{"compound": "Mn3IBr7", "space_group": "Cm", "method": "r²SCAN+U+rVV10", "unscreened plasma frequency [eV]": 0.91, "rms Fermi velocity ⟨v_F²⟩^(1/2) [×10⁵ m/s]": 1.31, "ρ0 × λ [×10⁻¹⁶ Ω m²]": 84.8, "plasma frequency along the direction where it is lowest [eV]": 0.53, "largest principal value of ωp [eV]": 1.17, "product of resistivity and electron mean free path along the most favourable axis [×10⁻¹⁶ Ω m²]": 58.3}
{"compound": "Ti2RhSn", "space_group": "P4/mmm", "method": "DFT-r2SCAN", "unscreened plasma frequency [eV]": 3.74, "rms Fermi velocity ⟨v_F²⟩^(1/2) [×10⁵ m/s]": 3.95, "ρ0 × λ [×10⁻¹⁶ Ω m²]": 14.4, "plasma frequency along the direction where it is lowest [eV]": 2.44, "largest principal value of ωp [eV]": 4.25, "product of resistivity and electron mean free path along the most favourable axis [×10⁻¹⁶ Ω m²]": 11.4}
{"compound": "AuIn6Sn2", "space_group": "P-62m", "method": "DFT-r2SCAN", "unscreened plasma frequency [eV]": 5.92, "rms Fermi velocity ⟨v_F²⟩^(1/2) [×10⁵ m/s]": 9.08, "ρ0 × λ [×10⁻¹⁶ Ω m²]": 13.6, "plasma frequency along the direction where it is lowest [eV]": 5.91, "largest principal value of ωp [eV]": 5.94, "product of resistivity and electron mean free path along the most favourable axis [×10⁻¹⁶ Ω m²]": 13.6}
{"compound": "Hf2CuAl3", "space_group": "R-3m", "method": "DFT-r2SCAN", "unscreened plasma frequency [eV]": 3.75, "rms Fermi velocity ⟨v_F²⟩^(1/2) [×10⁵ m/s]": 4.01, "ρ0 × λ [×10⁻¹⁶ Ω m²]": 14.9, "plasma frequency along the direction where it is lowest [eV]": 3.70, "largest principal value of ωp [eV]": 3.85, "product of resistivity and electron mean free path along the most favourable axis [×10⁻¹⁶ Ω m²]": 14.1}
{"compound": "La2Pt6ZnP", "space_group": "Pmmn", "method": "DFT-r2SCAN", "unscreened plasma frequency [eV]": 3.04, "rms Fermi velocity ⟨v_F²⟩^(1/2) [×10⁵ m/s]": 3.59, "ρ0 × λ [×10⁻¹⁶ Ω m²]": 21.0, "plasma frequency along the direction where it is lowest [eV]": 2.81, "largest principal value of ωp [eV]": 3.21, "product of resistivity and electron mean free path along the most favourable axis [×10⁻¹⁶ Ω m²]": 20.1}
{"compound": "YSc2Zr3N6", "space_group": "C2/m", "method": "DFT-r2SCAN", "unscreened plasma frequency [eV]": 5.89, "rms Fermi velocity ⟨v_F²⟩^(1/2) [×10⁵ m/s]": 8.18, "ρ0 × λ [×10⁻¹⁶ Ω m²]": 12.1, "plasma frequency along the direction where it is lowest [eV]": 5.79, "largest principal value of ωp [eV]": 5.96, "product of resistivity and electron mean free path along the most favourable axis [×10⁻¹⁶ Ω m²]": 11.7}
{"compound": "Nb2Fe3Ru", "space_group": "R-3m", "method": "DFT-r2SCAN", "unscreened plasma frequency [eV]": 2.23, "rms Fermi velocity ⟨v_F²⟩^(1/2) [×10⁵ m/s]": 1.82, "ρ0 × λ [×10⁻¹⁶ Ω m²]": 21.1, "plasma frequency along the direction where it is lowest [eV]": 2.06, "largest principal value of ωp [eV]": 2.31, "product of resistivity and electron mean free path along the most favourable axis [×10⁻¹⁶ Ω m²]": 19.4}
{"compound": "Y2Rh3Pt", "space_group": "R-3m", "method": "DFT-r2SCAN", "unscreened plasma frequency [eV]": 3.63, "rms Fermi velocity ⟨v_F²⟩^(1/2) [×10⁵ m/s]": 3.72, "ρ0 × λ [×10⁻¹⁶ Ω m²]": 15.0, "plasma frequency along the direction where it is lowest [eV]": 3.58, "largest principal value of ωp [eV]": 3.73, "product of resistivity and electron mean free path along the most favourable axis [×10⁻¹⁶ Ω m²]": 14.1}
{"compound": "YCu6Al5", "space_group": "Fddd", "method": "DFT-r2SCAN", "unscreened plasma frequency [eV]": 3.71, "rms Fermi velocity ⟨v_F²⟩^(1/2) [×10⁵ m/s]": 6.53, "ρ0 × λ [×10⁻¹⁶ Ω m²]": 24.4, "plasma frequency along the direction where it is lowest [eV]": 3.52, "largest principal value of ωp [eV]": 4.06, "product of resistivity and electron mean free path along the most favourable axis [×10⁻¹⁶ Ω m²]": 19.5}
{"compound": "Ca2MgPd5Ga2", "space_group": "P4/mbm", "method": "DFT-r2SCAN", "unscreened plasma frequency [eV]": 4.35, "rms Fermi velocity ⟨v_F²⟩^(1/2) [×10⁵ m/s]": 6.03, "ρ0 × λ [×10⁻¹⁶ Ω m²]": 17.8, "plasma frequency along the direction where it is lowest [eV]": 3.52, "largest principal value of ωp [eV]": 5.66, "product of resistivity and electron mean free path along the most favourable axis [×10⁻¹⁶ Ω m²]": 11.1}
{"compound": "Ir3Sn2Ge2", "space_group": "C2/m", "method": "DFT-r2SCAN", "unscreened plasma frequency [eV]": 4.45, "rms Fermi velocity ⟨v_F²⟩^(1/2) [×10⁵ m/s]": 5.20, "ρ0 × λ [×10⁻¹⁶ Ω m²]": 14.3, "plasma frequency along the direction where it is lowest [eV]": 3.03, "largest principal value of ωp [eV]": 5.83, "product of resistivity and electron mean free path along the most favourable axis [×10⁻¹⁶ Ω m²]": 9.18}
{"compound": "PuTe3", "space_group": "Cmcm", "method": "r²SCAN+rVV10", "unscreened plasma frequency [eV]": 5.20, "rms Fermi velocity ⟨v_F²⟩^(1/2) [×10⁵ m/s]": 10.1, "ρ0 × λ [×10⁻¹⁶ Ω m²]": 21.1, "plasma frequency along the direction where it is lowest [eV]": 0.49, "largest principal value of ωp [eV]": 6.39, "product of resistivity and electron mean free path along the most favourable axis [×10⁻¹⁶ Ω m²]": 14.0}
{"compound": "Ti4CrZn3", "space_group": "P4/mmm", "method": "DFT-r2SCAN", "unscreened plasma frequency [eV]": 2.73, "rms Fermi velocity ⟨v_F²⟩^(1/2) [×10⁵ m/s]": 2.98, "ρ0 × λ [×10⁻¹⁶ Ω m²]": 20.9, "plasma frequency along the direction where it is lowest [eV]": 0.65, "largest principal value of ωp [eV]": 3.31, "product of resistivity and electron mean free path along the most favourable axis [×10⁻¹⁶ Ω m²]": 14.3}
{"compound": "Ag2GaAl", "space_group": "Pmm2", "method": "DFT-r2SCAN", "unscreened plasma frequency [eV]": 6.74, "rms Fermi velocity ⟨v_F²⟩^(1/2) [×10⁵ m/s]": 10.9, "ρ0 × λ [×10⁻¹⁶ Ω m²]": 12.2, "plasma frequency along the direction where it is lowest [eV]": 6.32, "largest principal value of ωp [eV]": 7.34, "product of resistivity and electron mean free path along the most favourable axis [×10⁻¹⁶ Ω m²]": 10.8}
{"compound": "La4AgN", "space_group": "Pmmn", "method": "DFT-r2SCAN", "unscreened plasma frequency [eV]": 2.39, "rms Fermi velocity ⟨v_F²⟩^(1/2) [×10⁵ m/s]": 2.69, "ρ0 × λ [×10⁻¹⁶ Ω m²]": 25.0, "plasma frequency along the direction where it is lowest [eV]": 2.16, "largest principal value of ωp [eV]": 2.72, "product of resistivity and electron mean free path along the most favourable axis [×10⁻¹⁶ Ω m²]": 20.0}
{"compound": "TaV2B4", "space_group": "Immm", "method": "DFT-r2SCAN", "unscreened plasma frequency [eV]": 4.87, "rms Fermi velocity ⟨v_F²⟩^(1/2) [×10⁵ m/s]": 4.78, "ρ0 × λ [×10⁻¹⁶ Ω m²]": 10.5, "plasma frequency along the direction where it is lowest [eV]": 4.56, "largest principal value of ωp [eV]": 5.27, "product of resistivity and electron mean free path along the most favourable axis [×10⁻¹⁶ Ω m²]": 8.54}